Computed values

r2SCAN+rVV10 predicts that monoclinic Cl8CsK2Zr in P2/m has a valence-band separation Ev1 − Ev2 within the VBM spin channel of 1.07 eV.
r2SCAN+rVV10 predicts that monoclinic CsMnS2 in C2/m has a valence-band separation Ev1 − Ev2 within the VBM spin channel of 0.29 eV.
r2SCAN+rVV10 predicts that triclinic C10H12Br2CuN4O2 in P-1 has a valence-band separation Ev1 − Ev2 within the VBM spin channel of 0.25 eV.
r2SCAN+rVV10 predicts that CsCuBr3 in C2221 has a valence-band separation Ev1 − Ev2 within the VBM spin channel of 0.00 eV.
r2SCAN+U+rVV10 gives NaYMnBr6 in P-31c a valence-band separation Ev1 − Ev2 within the VBM spin channel of 0.00 eV.
r2SCAN+rVV10 predicts that monoclinic NpTe4Tl4 in C2/m has a valence-band separation Ev1 − Ev2 within the VBM spin channel of 0.13 eV.
DFT (r2SCAN) gives monoclinic K3O6PuSr2 in C2/m a valence-band separation Ev1 − Ev2 within the VBM spin channel of 0.00 eV.
DFT (r2SCAN) gives rhombohedral BiIn2O6Sr in R3 a valence-band separation Ev1 − Ev2 within the VBM spin channel of 0.95 eV.
r2SCAN+U predicts that tetragonal CrInLi2O4 in I-4m2 has a valence-band separation Ev1 − Ev2 within the VBM spin channel of 0.04 eV.
r2SCAN+U predicts that SrFePuO5 in C2/c has a valence-band separation Ev1 − Ev2 within the VBM spin channel of 0.06 eV.
DFT (r2SCAN) predicts that cubic Ca4O19Ru6 in I23 has a valence-band separation Ev1 − Ev2 within the VBM spin channel of 0.00 eV.
r2SCAN+U predicts that K2CoNpO6 in I4/mmm has a valence-band separation Ev1 − Ev2 within the VBM spin channel of 0.02 eV.
r2SCAN+rVV10 gives AuRuF6 in C2/m a valence-band separation Ev1 − Ev2 within the VBM spin channel of 0.26 eV.
r2SCAN+U predicts that orthorhombic Mg2NiO3 in Immm has a valence-band separation Ev1 − Ev2 within the VBM spin channel of 0.08 eV.
r2SCAN+U gives orthorhombic F3NaNi in Cmcm a valence-band separation Ev1 − Ev2 within the VBM spin channel of 0.02 eV.
r2SCAN+U predicts that Ba2NiRhO6 in Fm-3m has a valence-band separation Ev1 − Ev2 within the VBM spin channel of 0.01 eV.
r2SCAN+U predicts that triclinic Li6Mn2O7 in P-1 has a valence-band separation Ev1 − Ev2 within the VBM spin channel of 0.01 eV.
DFT (r2SCAN) gives cubic AlCr4LiS8 in F-43m a valence-band separation Ev1 − Ev2 within the VBM spin channel of 0.00 eV.
r2SCAN+U gives Cr2O(PO4) in C2/c a valence-band separation Ev1 − Ev2 within the VBM spin channel of 0.77 eV.
DFT (r2SCAN) predicts that triclinic LiNa3O5Ru in P-1 has a valence-band separation Ev1 − Ev2 within the VBM spin channel of 0.03 eV.
r2SCAN+rVV10 predicts that monoclinic FrPo2Ti in C2/c has a valence-band separation Ev1 − Ev2 within the VBM spin channel of 0.01 eV.
r2SCAN+U predicts that monoclinic Ba2CuF14MgMo2 in C2/c has a valence-band separation Ev1 − Ev2 within the VBM spin channel of 0.00 eV and an absolute VBM↑–VBM↓ separation of 1.33 eV.
r2SCAN+U predicts that monoclinic MnO6Sr2Ta in C2/m has a valence-band separation Ev1 − Ev2 within the VBM spin channel of 0.40 eV.
r2SCAN+U predicts that monoclinic Ni3O6Te in P2_1/c has a valence-band separation Ev1 − Ev2 within the VBM spin channel of 0.01 eV.
DFT (r2SCAN) predicts that orthorhombic AgCrS4Zr in Imma has a valence-band separation Ev1 − Ev2 within the VBM spin channel of 0.00 eV.
DFT (r2SCAN) gives RbNa2MnH6 in P21/c a valence-band separation Ev1 − Ev2 within the VBM spin channel of 0.00 eV.
r2SCAN+U+rVV10 gives cubic Br6K2NaV in Fm-3m a valence-band separation Ev1 − Ev2 within the VBM spin channel of 0.01 eV.
DFT (r2SCAN) gives monoclinic La2Na3S6Ti in C2/m a valence-band separation Ev1 − Ev2 within the VBM spin channel of 1.48 eV.
DFT (r2SCAN) gives monoclinic CrMnS3Tl in P2_1/m a valence-band separation Ev1 − Ev2 within the VBM spin channel of 0.02 eV.
r2SCAN+U+rVV10 predicts that monoclinic Cl8MnPb2Sr in P2/m has a valence-band separation Ev1 − Ev2 within the VBM spin channel of 0.06 eV.
r2SCAN+rVV10 predicts that triclinic F8H2NpTl in P-1 has a valence-band separation Ev1 − Ev2 within the VBM spin channel of 0.36 eV and an absolute VBM↑–VBM↓ separation of 1.02 eV.
r2SCAN+U gives monoclinic MnO9S3 in Cc a valence-band separation Ev1 − Ev2 within the VBM spin channel of 0.80 eV.